Relaxed structures from a DFT study of CH3O adsorbed on Mo(110) precovered with 1.7 C6H6 per nm²

They can include metastable forms and reference structures, such as a clean host or a free molecule. Learned potentials proposed many of the starting structures, and made any amorphous part.

A slab (C19H21Mo100O), relaxed in rev-vdW-DF2 with the first 50 atoms held:
141
Lattice="13.6343 0 0 -4.5448 12.8545 0 0 0 22.5" pbc="T T F"
Mo 0 0 6
Mo 2.727 0 6
Mo 5.454 0 6
Mo 8.181 0 6
Mo 10.907 0 6
Mo -0.909 2.571 6
Mo 1.818 2.571 6
Mo 4.545 2.571 6
Mo 7.272 2.571 6
Mo 9.998 2.571 6
Mo -1.818 5.142 6
Mo 0.909 5.142 6
Mo 3.636 5.142 6
Mo 6.363 5.142 6
Mo 9.089 5.142 6
Mo -2.727 7.713 6
Mo 0 7.713 6
Mo 2.727 7.713 6
Mo 5.454 7.713 6
Mo 8.181 7.713 6
Mo -3.636 10.284 6
Mo -0.909 10.284 6
Mo 1.818 10.284 6
Mo 4.545 10.284 6
Mo 7.272 10.284 6
Mo 0.909 1.286 8.226
Mo 3.636 1.286 8.226
Mo 6.363 1.286 8.226
Mo 9.089 1.286 8.226
Mo 11.816 1.286 8.226
Mo 0 3.856 8.226
Mo 2.727 3.856 8.226
Mo 5.454 3.856 8.226
Mo 8.181 3.856 8.226
Mo 10.907 3.856 8.226
Mo -0.909 6.427 8.226
Mo 1.818 6.427 8.226
Mo 4.545 6.427 8.226
Mo 7.272 6.427 8.226
Mo 9.999 6.427 8.226
Mo -1.818 8.998 8.226
Mo 0.909 8.998 8.226
Mo 3.636 8.998 8.226
Mo 6.363 8.998 8.226
Mo 9.089 8.998 8.226
Mo -2.727 11.569 8.226
Mo 0 11.569 8.226
Mo 2.727 11.569 8.226
Mo 5.454 11.569 8.226
Mo 8.181 11.569 8.226
Mo 2.739 0.003 10.425
Mo 1.833 2.562 10.447
Mo 10.005 2.57 10.434
Mo -1.809 5.141 10.429
Mo 3.629 5.144 10.446
Mo 6.342 5.149 10.444
Mo 0.009 7.713 10.434
Mo 5.461 7.703 10.44
Mo 8.171 7.721 10.434
Mo 1.822 10.286 10.448
Mo 3.632 12.839 10.442
Mo 5.451 0.004 10.465
Mo 10.886 0 10.454
Mo -0.913 2.58 10.463
Mo 4.556 2.581 10.457
Mo 7.282 2.565 10.459
Mo 0.897 5.137 10.475
Mo 9.086 5.149 10.472
Mo 2.73 7.714 10.483
Mo 10.91 7.692 10.455
Mo -3.624 10.271 10.461
Mo -0.898 10.286 10.46
Mo 4.565 10.274 10.475
Mo 7.291 10.283 10.454
Mo 9.083 12.852 10.476
Mo 9.977 6.438 12.54
Mo 0.967 1.28 12.574
Mo 3.634 1.278 12.614
Mo 6.341 1.274 12.581
Mo 0.03 3.792 12.57
Mo 2.741 3.833 12.584
Mo 5.466 3.834 12.593
Mo 8.139 3.848 12.571
Mo 1.831 6.387 12.646
Mo -1.773 8.961 12.628
Mo 9.149 9.001 12.61
Mo 3.631 9.052 12.581
Mo -2.7 11.541 12.635
Mo -0.043 11.611 12.572
Mo 2.732 11.576 12.575
Mo 5.485 11.572 12.583
Mo 8.139 11.601 12.597
Mo 9.096 1.281 12.69
Mo 10.92 3.823 12.658
Mo -0.912 6.396 12.697
Mo 4.584 6.423 12.693
Mo 7.317 6.412 12.728
Mo 0.929 9.011 12.732
Mo 6.37 8.971 12.682
Mo 11.849 1.256 12.751
O 9.423 10.76 14.08
C 9.238 2.996 14.603
C 4.842 8.214 14.62
H 8.334 3.599 14.847
C 10.518 3.665 14.843
C 0.571 6.376 14.762
C 1.392 7.582 14.778
C -1.47 7.776 14.769
C 7.298 8.022 14.842
C -0.65 8.982 14.791
C 10.301 0.784 14.867
C 11.617 1.403 14.94
C 9.105 1.573 14.884
C 11.698 2.853 14.875
C 5.884 5.973 14.873
C -0.861 6.476 14.911
C 7.204 6.57 14.917
C 4.699 6.775 14.873
H 3.969 8.847 14.886
C 0.779 8.878 14.944
C 6.131 8.853 14.878
H 1.03 5.448 15.117
H -2.509 7.864 15.105
H -1.109 9.91 15.143
H -1 3.303 15.228
H 5.794 4.935 15.213
H 2.397 7.49 15.18
H 8.248 8.455 15.174
H 5.683 12.594 15.196
H 8.189 1.178 15.327
H 10.515 4.647 15.321
H 12.424 0.862 15.437
H -1.396 5.686 15.436
H 8.011 6.021 15.409
H 3.821 6.374 15.382
H 6.166 9.837 15.351
H 1.322 9.668 15.463
C 9.369 10.952 15.499
H -4.004 11.996 15.736
H 8.354 10.732 15.871
H -3.541 10.278 15.988

A slab (C19H21Mo100O), relaxed in rev-vdW-DF2 with the first 50 atoms held:
141
Lattice="13.6343 0 0 -4.5448 12.8545 0 0 0 22.5" pbc="T T F"
Mo 0 0 6
Mo 2.727 0 6
Mo 5.454 0 6
Mo 8.181 0 6
Mo 10.907 0 6
Mo -0.909 2.571 6
Mo 1.818 2.571 6
Mo 4.545 2.571 6
Mo 7.272 2.571 6
Mo 9.998 2.571 6
Mo -1.818 5.142 6
Mo 0.909 5.142 6
Mo 3.636 5.142 6
Mo 6.363 5.142 6
Mo 9.089 5.142 6
Mo -2.727 7.713 6
Mo 0 7.713 6
Mo 2.727 7.713 6
Mo 5.454 7.713 6
Mo 8.181 7.713 6
Mo -3.636 10.284 6
Mo -0.909 10.284 6
Mo 1.818 10.284 6
Mo 4.545 10.284 6
Mo 7.272 10.284 6
Mo 0.909 1.286 8.226
Mo 3.636 1.286 8.226
Mo 6.363 1.286 8.226
Mo 9.089 1.286 8.226
Mo 11.816 1.286 8.226
Mo 0 3.856 8.226
Mo 2.727 3.856 8.226
Mo 5.454 3.856 8.226
Mo 8.181 3.856 8.226
Mo 10.907 3.856 8.226
Mo -0.909 6.427 8.226
Mo 1.818 6.427 8.226
Mo 4.545 6.427 8.226
Mo 7.272 6.427 8.226
Mo 9.999 6.427 8.226
Mo -1.818 8.998 8.226
Mo 0.909 8.998 8.226
Mo 3.636 8.998 8.226
Mo 6.363 8.998 8.226
Mo 9.089 8.998 8.226
Mo -2.727 11.569 8.226
Mo 0 11.569 8.226
Mo 2.727 11.569 8.226
Mo 5.454 11.569 8.226
Mo 8.181 11.569 8.226
Mo 10.915 0.002 10.438
Mo 4.557 2.567 10.438
Mo 7.262 2.569 10.443
Mo 12.713 2.566 10.435
Mo 0.904 5.146 10.434
Mo 9.09 5.157 10.432
Mo 2.726 7.71 10.426
Mo 4.551 10.287 10.441
Mo 9.98 10.273 10.435
Mo 2.723 0.01 10.474
Mo 5.439 0.005 10.454
Mo 8.178 0.001 10.479
Mo 1.814 2.58 10.456
Mo 9.987 2.581 10.472
Mo -1.812 5.125 10.461
Mo 3.648 5.14 10.48
Mo 6.381 5.138 10.454
Mo -2.712 7.7 10.46
Mo 0.018 7.718 10.456
Mo 5.429 7.713 10.459
Mo 8.151 7.725 10.468
Mo -0.923 10.3 10.462
Mo 1.826 10.274 10.463
Mo 7.259 10.299 10.457
Mo -4.541 12.842 10.472
Mo 0.822 1.316 12.579
Mo 3.558 1.279 12.623
Mo 9.151 1.27 12.588
Mo 11.805 1.293 12.58
Mo 2.749 3.796 12.582
Mo 10.898 3.892 12.58
Mo 4.557 6.428 12.569
Mo 7.28 6.422 12.587
Mo 9.988 6.442 12.565
Mo -1.844 9.016 12.578
Mo 0.854 9.013 12.586
Mo 9.123 9.017 12.582
Mo 0.052 11.525 12.62
Mo 2.668 11.579 12.592
Mo 8.215 11.554 12.59
Mo 6.368 1.325 12.687
Mo -0.006 3.882 12.689
Mo 5.424 3.871 12.744
Mo 8.178 3.86 12.679
Mo 1.788 6.436 12.654
Mo 3.648 8.998 12.662
Mo 6.393 8.979 12.742
Mo -2.74 11.599 12.661
Mo 5.451 11.56 12.699
Mo -0.933 6.453 12.752
O -1.231 12.409 14.069
C 8.022 2.17 14.615
C 1.594 4.642 14.596
C 3.827 10.707 14.612
H 2.477 4.006 14.84
C 7.012 4.421 14.822
C 1.775 6.075 14.836
C 0.594 6.895 14.848
C 4.858 8.469 14.829
C 6.728 1.538 14.88
H 8.916 1.555 14.864
C 5.574 2.385 14.914
C 8.186 3.597 14.869
C 5.679 3.831 14.93
C 0.305 4.017 14.881
C -0.853 4.861 14.882
C -0.733 6.308 14.939
C 6.183 9.067 14.925
C 3.669 9.273 14.853
C 6.282 10.516 14.888
H 2.929 11.313 14.868
C 5.115 11.345 14.885
H 7.114 5.467 15.144
H 11.833 4.429 15.222
H 4.777 7.422 15.152
H 0.684 7.934 15.187
H 7.225 10.955 15.233
H 4.63 1.963 15.271
H 0.261 3.026 15.334
H 9.104 3.978 15.32
H 2.683 6.433 15.328
H 2.763 8.897 15.331
H 6.691 0.565 15.373
H 4.896 4.401 15.437
H -1.53 6.886 15.41
H 6.983 8.502 15.408
H 5.151 12.318 15.377
C -1.211 12.285 15.499
H -1.396 11.235 15.771
H 2.544 0.071 15.922
H -0.226 12.596 15.881

A slab (C19H21Mo100O), relaxed in rev-vdW-DF2 with the first 50 atoms held:
141
Lattice="13.6343 0 0 -4.5448 12.8545 0 0 0 22.5" pbc="T T F"
Mo 0 0 6
Mo 2.727 0 6
Mo 5.454 0 6
Mo 8.181 0 6
Mo 10.907 0 6
Mo -0.909 2.571 6
Mo 1.818 2.571 6
Mo 4.545 2.571 6
Mo 7.272 2.571 6
Mo 9.998 2.571 6
Mo -1.818 5.142 6
Mo 0.909 5.142 6
Mo 3.636 5.142 6
Mo 6.363 5.142 6
Mo 9.089 5.142 6
Mo -2.727 7.713 6
Mo 0 7.713 6
Mo 2.727 7.713 6
Mo 5.454 7.713 6
Mo 8.181 7.713 6
Mo -3.636 10.284 6
Mo -0.909 10.284 6
Mo 1.818 10.284 6
Mo 4.545 10.284 6
Mo 7.272 10.284 6
Mo 0.909 1.286 8.226
Mo 3.636 1.286 8.226
Mo 6.363 1.286 8.226
Mo 9.089 1.286 8.226
Mo 11.816 1.286 8.226
Mo 0 3.856 8.226
Mo 2.727 3.856 8.226
Mo 5.454 3.856 8.226
Mo 8.181 3.856 8.226
Mo 10.907 3.856 8.226
Mo -0.909 6.427 8.226
Mo 1.818 6.427 8.226
Mo 4.545 6.427 8.226
Mo 7.272 6.427 8.226
Mo 9.999 6.427 8.226
Mo -1.818 8.998 8.226
Mo 0.909 8.998 8.226
Mo 3.636 8.998 8.226
Mo 6.363 8.998 8.226
Mo 9.089 8.998 8.226
Mo -2.727 11.569 8.226
Mo 0 11.569 8.226
Mo 2.727 11.569 8.226
Mo 5.454 11.569 8.226
Mo 8.181 11.569 8.226
Mo 0.016 0.009 10.447
Mo 4.552 2.568 10.432
Mo 10.001 2.556 10.438
Mo -1.808 5.14 10.44
Mo 0.887 5.148 10.435
Mo 6.386 5.143 10.44
Mo 0.009 7.703 10.434
Mo 8.162 7.713 10.447
Mo 7.278 10.277 10.444
Mo -1.813 12.84 10.447
Mo 5.441 0.003 10.459
Mo 8.162 0.015 10.458
Mo 1.812 2.577 10.473
Mo 7.267 2.583 10.458
Mo 12.708 2.57 10.461
Mo 3.643 5.142 10.467
Mo 9.104 5.125 10.467
Mo 2.73 7.708 10.474
Mo 5.442 7.707 10.464
Mo 10.902 7.715 10.472
Mo -3.64 10.299 10.456
Mo -0.899 10.278 10.459
Mo 1.831 10.281 10.452
Mo 4.556 10.291 10.459
Mo 6.38 12.845 10.47
Mo 0.914 1.264 12.559
Mo 9.111 1.272 12.566
Mo 11.84 1.282 12.593
Mo 8.192 3.82 12.586
Mo 2.698 3.867 12.566
Mo 4.611 6.392 12.593
Mo 7.278 6.413 12.576
Mo 9.965 6.423 12.578
Mo 1.827 6.474 12.618
Mo -1.795 8.992 12.574
Mo 0.842 9.046 12.585
Mo 3.579 9.003 12.641
Mo 2.757 11.5 12.606
Mo -2.711 11.562 12.585
Mo 0.026 11.565 12.595
Mo 5.409 11.593 12.609
Mo 3.662 1.274 12.685
Mo 6.39 1.26 12.746
Mo 0.033 3.836 12.749
Mo 5.457 3.845 12.681
Mo 10.922 3.86 12.687
Mo -0.859 6.4 12.693
Mo 6.399 9.012 12.671
Mo 9.138 8.972 12.745
Mo 8.179 11.563 12.68
O 3.341 7.269 14.071
C 3.854 3.056 14.605
C 11.047 5.547 14.612
C 6.629 10.824 14.607
C 6.312 2.864 14.84
C 12.099 3.318 14.836
H 2.963 3.679 14.849
C 9.085 10.611 14.838
C 4.881 0.818 14.882
C 6.205 1.413 14.931
C 3.697 1.627 14.872
C 5.142 3.699 14.864
C -0.215 3.931 14.942
C 10.908 4.12 14.875
C -0.135 5.38 14.928
C -1.303 6.201 14.876
H 10.144 6.153 14.852
C 7.638 8.579 14.893
C 8.966 9.161 14.933
C 6.462 9.392 14.862
H 5.743 11.45 14.867
C 7.921 11.451 14.868
H 12.016 2.272 15.161
H 7.258 3.306 15.179
H 7.54 7.54 15.23
H -3.594 11.045 15.162
H 0.248 12.634 15.223
H 2.782 1.251 15.335
H 9.997 3.723 15.326
H 0.79 5.829 15.299
H -1.283 7.193 15.333
H 5.541 9.042 15.329
H 7.972 12.437 15.333
H 7.01 0.855 15.413
H 0.576 3.371 15.449
H 5.185 4.674 15.353
H 9.767 8.605 15.425
C 3.37 7.139 15.496
H 3.159 6.092 15.774
H 4.365 7.416 15.879
H 2.607 7.802 15.935

A slab (C19H21Mo100O), relaxed in rev-vdW-DF2 with the first 50 atoms held:
141
Lattice="13.6343 0 0 -4.5448 12.8545 0 0 0 22.5" pbc="T T F"
Mo 0 0 6
Mo 2.727 0 6
Mo 5.454 0 6
Mo 8.181 0 6
Mo 10.907 0 6
Mo -0.909 2.571 6
Mo 1.818 2.571 6
Mo 4.545 2.571 6
Mo 7.272 2.571 6
Mo 9.998 2.571 6
Mo -1.818 5.142 6
Mo 0.909 5.142 6
Mo 3.636 5.142 6
Mo 6.363 5.142 6
Mo 9.089 5.142 6
Mo -2.727 7.713 6
Mo 0 7.713 6
Mo 2.727 7.713 6
Mo 5.454 7.713 6
Mo 8.181 7.713 6
Mo -3.636 10.284 6
Mo -0.909 10.284 6
Mo 1.818 10.284 6
Mo 4.545 10.284 6
Mo 7.272 10.284 6
Mo 0.909 1.286 8.226
Mo 3.636 1.286 8.226
Mo 6.363 1.286 8.226
Mo 9.089 1.286 8.226
Mo 11.816 1.286 8.226
Mo 0 3.856 8.226
Mo 2.727 3.856 8.226
Mo 5.454 3.856 8.226
Mo 8.181 3.856 8.226
Mo 10.907 3.856 8.226
Mo -0.909 6.427 8.226
Mo 1.818 6.427 8.226
Mo 4.545 6.427 8.226
Mo 7.272 6.427 8.226
Mo 9.999 6.427 8.226
Mo -1.818 8.998 8.226
Mo 0.909 8.998 8.226
Mo 3.636 8.998 8.226
Mo 6.363 8.998 8.226
Mo 9.089 8.998 8.226
Mo -2.727 11.569 8.226
Mo 0 11.569 8.226
Mo 2.727 11.569 8.226
Mo 5.454 11.569 8.226
Mo 8.181 11.569 8.226
Mo 4.55 2.564 10.444
Mo 6.377 5.149 10.446
Mo 9.094 5.126 10.439
Mo 0.894 5.168 10.445
Mo -2.721 7.708 10.437
Mo 2.73 7.7 10.439
Mo -0.888 10.287 10.448
Mo 4.551 10.281 10.441
Mo -1.815 12.841 10.44
Mo 6.357 12.851 10.423
Mo 5.438 0.001 10.451
Mo 8.173 0.002 10.476
Mo 13.632 0.001 10.471
Mo -0.901 2.57 10.466
Mo 1.823 2.571 10.475
Mo 7.266 2.584 10.456
Mo 10.008 2.558 10.465
Mo 3.65 5.131 10.47
Mo 11.811 5.146 10.458
Mo -0.008 7.727 10.468
Mo 5.438 7.713 10.459
Mo 8.173 7.715 10.474
Mo -3.621 10.278 10.456
Mo 1.831 10.267 10.471
Mo 7.259 10.301 10.45
Mo 0.969 1.228 12.607
Mo 9.152 1.287 12.571
Mo 11.811 1.323 12.632
Mo -0.007 3.833 12.647
Mo 2.692 3.899 12.596
Mo 8.184 3.85 12.591
Mo 10.854 3.886 12.576
Mo 1.839 6.411 12.57
Mo 4.57 6.425 12.586
Mo 7.278 6.407 12.563
Mo 0.918 8.957 12.592
Mo 9.08 9.035 12.583
Mo -2.729 11.587 12.579
Mo 0.009 11.553 12.576
Mo 2.695 11.571 12.58
Mo 8.198 11.556 12.577
Mo 3.656 1.29 12.687
Mo 6.404 1.259 12.748
Mo 5.456 3.84 12.686
Mo -0.882 6.367 12.742
Mo 10.014 6.428 12.687
Mo -1.812 8.993 12.682
Mo 3.648 8.999 12.691
Mo 6.391 8.974 12.747
Mo 5.481 11.55 12.688
O -0.319 2.135 14.058
C 3.896 3.103 14.611
C 10.249 8.259 14.609
C 3.819 10.719 14.618
C 6.352 2.873 14.85
C -0.933 8.028 14.847
C 4.846 8.479 14.843
C 4.889 0.849 14.878
C 6.223 1.425 14.931
C 3.717 1.673 14.872
H 3.017 3.744 14.86
C 5.194 3.721 14.873
C 11.237 6.006 14.894
C -1.064 6.579 14.933
C 10.066 6.83 14.872
C -2.088 8.877 14.872
H 9.375 8.904 14.857
C 6.174 9.078 14.937
C 3.663 9.292 14.879
C 6.272 10.527 14.905
H 2.925 11.335 14.864
C 5.11 11.359 14.876
H 7.308 3.3 15.18
H 11.129 4.971 15.239
H 4.756 7.436 15.172
H 0.023 8.454 15.178
H 7.215 10.968 15.246
H 0.241 12.666 15.217
H 5.25 4.708 15.336
H 9.148 6.474 15.345
H 2.753 8.91 15.345
H -2.032 9.868 15.325
H 5.146 12.353 15.328
H 7.018 0.861 15.426
H 2.805 1.314 15.352
H -0.264 6.01 15.411
H 6.964 8.513 15.437
C -0.254 2.095 15.489
H -0.285 1.046 15.823
H 0.683 2.569 15.826
H 12.52 2.643 15.904
